First-principles data

When AgGeP in R3m is calculated with GGA-PBEsol, the hole conductivity effective mass (directional harmonic mean) is 0.266 m_0, the isotropic shear modulus μ (Hill approximation) is 26.97 GPa, the E_VRH is 71.13 GPa, the elastic constant C11 is 107.6 GPa and the elastic constant C12 is 23.66 GPa.
We ran LDA on orthorhombic O3Sr2Zn in Immm (remark: doubtful) and found that its hole conductivity effective mass (directional harmonic mean) is 1.329 m_0.
When KNaS in P4/nmm is calculated with mBEEF (remark: doubtful), the hole conductivity effective mass (directional harmonic mean) is 3.114 m_0.
We ran TPSS on cubic Hg3PbS4 in P-43m and found that its hole conductivity effective mass (directional harmonic mean) is 1.454 m_0.
When rhombohedral F6GeHg in R-3 is calculated with GGA-PBEsol (remark: doubtful), the hole conductivity effective mass (directional harmonic mean) is 3.285 m_0.
We ran M11-L on cubic AgLiS in F-43m and found that its hole conductivity effective mass (directional harmonic mean) is 0.438 m_0.
When triclinic Cl2I4SnZr in P-1 is calculated with HSE, the hole conductivity effective mass (directional harmonic mean) is 0.670 m_0, the isotropic shear modulus μ (Hill approximation) is 7.77 GPa, the E_VRH is 18.92 GPa, the Γ-point frequency of the computational cell's topmost phonon branch is 268.6 1/cm, the E_mix (ref. SnZrCl6 and SnZrI6, both R-3) is 16.76 meV atom⁻¹ and the Poisson's ratio (Voigt–Reuss–Hill average) is 0.217.
We ran GGA-PBEsol on trigonal Rb2S4ScY in P-3m1 and found that its hole conductivity effective mass (directional harmonic mean) is 0.621 m_0.
When monoclinic BaS2Sn in Pm is calculated with GLLB-SC, the hole conductivity effective mass (directional harmonic mean) is 0.420 m_0.
We ran LDA on triclinic CdP3SbSi2Zn in P1 and found that its hole conductivity effective mass (directional harmonic mean) is 0.223 m_0 and its E_mix (ref. CdZnSi2P4 and CdZnSi2Sb4, both I-4) is 35.18 meV atom⁻¹.
We ran r2SCAN+D3(BJ)-ATM on tetragonal BrCs2I4OTa in I4mm (remark: doubtful) and found that its hole conductivity effective mass (directional harmonic mean) is 0.761 m_0.
We ran GGA-PBEsol on orthorhombic O4PtZn2 in Cmmm (remark: doubtful) and found that its hole conductivity effective mass (directional harmonic mean) is 1.016 m_0.
We ran TM on monoclinic Ag2CsKO4 in C2 (remark: doubtful) and found that its hole conductivity effective mass (directional harmonic mean) is 3.015 m_0.
When triclinic BrClI2KRb in P1 is calculated with LDA (remark: doubtful), the hole conductivity effective mass (directional harmonic mean) is 2.008 m_0.
We ran GGA-PBEsol on orthorhombic As2Ga5P2Sb in Imm2 and found that its hole conductivity effective mass (directional harmonic mean) is 0.252 m_0, its isotropic shear modulus μ (Hill approximation) is 43.56 GPa, its E_VRH is 108.2 GPa, its Poisson's ratio (Voigt–Reuss–Hill average) is 0.242 and its empirically estimated Vickers hardness is 6.578 GPa.
When trigonal BaNa2S2 in P-3m1 is calculated with WC, the hole conductivity effective mass (directional harmonic mean) is 0.933 m_0.
We ran r²SCAN on MgCdSi2P4 in I-4 and found that its hole conductivity effective mass (directional harmonic mean) is 0.373 m_0, its isotropic shear modulus μ (Hill approximation) is 40.78 GPa, its E_VRH is 105.0 GPa, its Γ-point frequency of the computational cell's topmost phonon branch is 480.4 1/cm, its E_mix (ref. MgSiP2 and CdSiP2, both I-42d) is -2.321 meV atom⁻¹ and its Poisson's ratio (Voigt–Reuss–Hill average) is 0.287.
When Fr2SnCl4 in I4/mmm is calculated with r²SCAN, the hole conductivity effective mass (directional harmonic mean) is 0.229 m_0.
We ran r²SCAN on orthorhombic CaMg2S3 in Immm and found that its hole conductivity effective mass (directional harmonic mean) is 0.568 m_0.
We ran TASK on rhombohedral LaLiSTe in R-3m and found that its hole conductivity effective mass (directional harmonic mean) is 0.807 m_0.
We ran r²SCAN on orthorhombic HgSeTe3Zn3 in Pmm2 (remark: doubtful) and found that its hole conductivity effective mass (directional harmonic mean) is 0.461 m_0.
We ran LDA on monoclinic Li2O4Rb2Th in C2/m (remark: doubtful) and found that its hole conductivity effective mass (directional harmonic mean) is 3.402 m_0.
We ran TASK on half-Heusler GaPtTa (remark: doubtful) and found that its hole conductivity effective mass (directional harmonic mean) is 0.513 m_0.
We ran r²SCAN on ZnSnTeO6 in P312 and found that its hole conductivity effective mass (directional harmonic mean) is 3.402 m_0.